First-principles data

## CaCd$_{2}$As$_{2}$ [P$\bar{3}$m1], conduction electrons
HSE06 + SOC results
Seebeck coefficient at 300 K and a carrier concentration of 1e+18 cm⁻³: -193 μV K⁻¹
Seebeck coefficient at 300 K and a carrier concentration of 1e+19 cm⁻³: -69 μV K⁻¹
Seebeck coefficient at 300 K and a carrier concentration of 1e+20 cm⁻³: -41 μV K⁻¹

## Sr$_{3}$Mn$_{2}$O$_{6}$ [I4/mmm]
r2SCAN+U and HSE06 results
static ε$_{r}$: 16.0

## MgZn$_{7}$O$_{8}$ [Cm]
r²SCAN results
highest infrared-active longitudinal optical mode frequency: 604 cm-1

## NiPdSi [P$\bar{6}$2m], conduction electrons
r2SCAN + SOC results
remark: The undoped crystal's own electrons and holes change the coefficient by 10 μV/K or more up to 10²¹ per cm³ at 300 K, up to 10²¹ at 600 K and up to 10²¹ at 900 K, and the second set's often at heavier doping and lower temperature too. Those values, of which some even have their sign reversed, hang on the overlap, and on giving electrons and holes the same relaxation time
Seebeck coefficient at 300 K and a carrier concentration of 1e+18 cm⁻³: 10 μV K⁻¹
Seebeck coefficient at 300 K and a carrier concentration of 1e+19 cm⁻³: 10 μV K⁻¹
Seebeck coefficient at 300 K and a carrier concentration of 1e+20 cm⁻³: 10 μV K⁻¹
Seebeck coefficient at 300 K and a carrier concentration of 1e+21 cm⁻³: 11 μV K⁻¹

## Nb$_{2}$MoSn [P4$_{2}$/mmc]
r²SCAN results
TCR at 300 K: 0.37 % per K
electrical resistivity at 77 K: 14 micro-ohm cm
8 nm wire resistivity at 300 K along the best of three axes: 120 micro-ohm cm
current-weighted average electron MFP ⟨ℓ⟩ at 300 K: 3.5 nm
Drude lifetime τ$_{D}$ at T = 300 K: 8.8 fs
electronic thermal conductivity LσT at 300 K (Wiedemann–Franz): 7.1 W/mK

## La(SO$_{4}$)Cl [P2$_{1}$/c]
r²SCAN results
one-dimensional rms displacement of La atoms at 298 K: 0.093 Å
one-dimensional rms displacement of S atoms at 298 K: 0.084 Å
one-dimensional rms displacement of Cl atoms at 298 K: 0.106 Å
one-dimensional rms displacement of O atoms at 298 K: 0.121 Å

## RbMgBO$_{3}$ [P2$_{1}$3], conduction electrons
HSE06 + SOC results
Seebeck coefficient at 900 K and a carrier concentration of 1e+18 cm⁻³: -548 μV K⁻¹
Seebeck coefficient at 900 K and a carrier concentration of 1e+19 cm⁻³: -351 μV K⁻¹
Seebeck coefficient at 900 K and a carrier concentration of 1e+20 cm⁻³: -167 μV K⁻¹

## Pt$_{2}$Se$_{3}$ [R$\bar{3}$m]
r2SCAN+rVV10 results
Pt–Se nearest-neighbor distance: 2.44 Å

## calcium metaniobate (CaNb$_{2}$O$_{6}$) [C2/m]
r²SCAN results
pressure coefficient of the highest-frequency mode: 3.0 cm-1/GPa
−∂ln ν/∂ln V for the topmost phonon mode: 0.34
minimum phonon Gruneisen parameter with a low-frequency cutoff of 50 cm-1: -1.24
bulk modulus of elasticity: 99 GPa

## K5Pr4Si4O16F [I-4], at 600 K
r²SCAN results
cubic-to-harmonic force ratio in percent at classical thermal displacements: 21
percent 4-phonon contribution to τ⁻¹ of heat-carrying phonons: 12
wave-like tunneling share of κ$_{L}$ in percent: 39

## Ba$_{2}$DyBiO$_{6}$ [Fm$\bar{3}$m]
r²SCAN results
formation enthalpy: -2.68 eV atom⁻¹

## FeAl3Si2 [Pbcn]
r²SCAN results
one-dimensional rms displacement of Fe atoms at 298 K: 0.056 Å
one-dimensional rms displacement of Al atoms at 298 K: 0.081 Å
one-dimensional rms displacement of Si atoms at 298 K: 0.077 Å

## Eu$_{2}$MgH$_{6}$ [P$\bar{3}$m1]
r²SCAN results
volume per atom: 11.3 Å^3/atom

## spinel CuRh2S4 [Fd-3m]
r²SCAN results
ρ(300 K): 210.0 micro-ohm cm
experiment: resistivity 5000 μΩ cm (spinel, 300 K)

## Co$_{2}$(TeO$_{3}$)Cl$_{2}$ [P2$_{1}$/m], evaluated at temperature T = 300 K
r2SCAN+U+rVV10 results
median v$_{g}$ (heat carriers, lowest-κ direction): 1.4 km/s
median relaxation time τ of the heat carriers in the most thermally resistive direction: 12 ps

## FeCo [Fd$\bar{3}$m]
r²SCAN results
ω$_{max}$: 316 cm-1
centroid of the phonon DOS: 226 cm-1
Debye temperature from the mean phonon frequency: 433 K
largest gap in the phonon spectrum: 0 cm-1
zero-point energy: 42.0 meV atom⁻¹
mass-specific isochoric heat capacity at 298 K: 0.392 J g⁻¹ K⁻¹

## BaIn$_{2}$As$_{2}$ [P2/m], conduction electrons
r2SCAN + SOC results
remark: The undoped crystal's own electrons and holes change the coefficient by 10 μV/K or more up to 10¹⁸ per cm³ at 900 K, and the second set's often at heavier doping and lower temperature too. Those values hang on the gap, and on giving electrons and holes the same relaxation time. r2SCAN usually makes a gap too narrow. HSE06 gives these bands a gap of 0.67 eV
Seebeck coefficient at 900 K and a carrier concentration of 1e+18 cm⁻³: -261 μV K⁻¹
Seebeck coefficient at 900 K and a carrier concentration of 1e+19 cm⁻³: -243 μV K⁻¹
Seebeck coefficient at 900 K and a carrier concentration of 1e+20 cm⁻³: -136 μV K⁻¹

## C$_{9}$H$_{7}$NaO$_{7}$ [P$\bar{1}$], conduction electrons
r2SCAN + SOC results
remark: The electrons are so heavy that they may hop rather than move in bands, which the calculation assumes
Seebeck coefficient at 600 K and a carrier concentration of 1e+18 cm⁻³: -752 μV K⁻¹
Seebeck coefficient at 600 K and a carrier concentration of 1e+19 cm⁻³: -553 μV K⁻¹
Seebeck coefficient at 600 K and a carrier concentration of 1e+20 cm⁻³: -354 μV K⁻¹
Seebeck coefficient at 600 K and a carrier concentration of 1e+21 cm⁻³: -147 μV K⁻¹

## Cu$_{3}$TeS$_{3}$F [R3m]
r²SCAN results
main Raman peak position: 359 cm-1
area percentage of the strongest Raman peak: 53
Raman scattering efficiency of the most intense mode: 67000 ×10⁻⁹ per cm per sr
total Raman efficiency S$_{tot}$: 130000 ×10⁻⁹ per cm per sr
orientationally averaged clamped-ion permittivity: 9.61

## BaMg5As4 [P-3m1]
r²SCAN results
percentage lattice strain Δa/a at 1% volume dilatation: 0.32
percentage lattice strain Δc/c at 1% volume dilatation: 0.36

## titanite-type CaAlSiO$_{4}$F, valence-band holes
r2SCAN + SOC results
Seebeck coefficient at 300 K and a carrier concentration of 1e+18 cm⁻³: 668 μV K⁻¹
Seebeck coefficient at 300 K and a carrier concentration of 1e+19 cm⁻³: 470 μV K⁻¹
Seebeck coefficient at 300 K and a carrier concentration of 1e+20 cm⁻³: 278 μV K⁻¹
Seebeck coefficient at 300 K and a carrier concentration of 1e+21 cm⁻³: 125 μV K⁻¹

## Na2H4Te2O7 [P-1], electrons
HSE06 + SOC results
Seebeck coefficient at 600 K and a carrier concentration of 1e+18 cm⁻³: -734 μV K⁻¹
Seebeck coefficient at 600 K and a carrier concentration of 1e+19 cm⁻³: -535 μV K⁻¹
Seebeck coefficient at 600 K and a carrier concentration of 1e+20 cm⁻³: -337 μV K⁻¹
Seebeck coefficient at 600 K and a carrier concentration of 1e+21 cm⁻³: -143 μV K⁻¹

## SrCaYRuO$_{6}$ [Pc]
r²SCAN results
one-dimensional rms displacement of Sr atoms at 298 K: 0.083 Å
one-dimensional rms displacement of Ca atoms at 298 K: 0.091 Å
one-dimensional rms displacement of Y atoms at 298 K: 0.064 Å
one-dimensional rms displacement of Ru atoms at 298 K: 0.054 Å
one-dimensional rms displacement of O atoms at 298 K: 0.087 Å

## CoMoTeO6 [P21212]
r2SCAN+U+rVV10 and HSE06 results
stiffness coefficient c$_{44}$: 18.7 GPa
stiffness coefficient c$_{55}$: 25.9 GPa
stiffness coefficient c$_{66}$: 53.0 GPa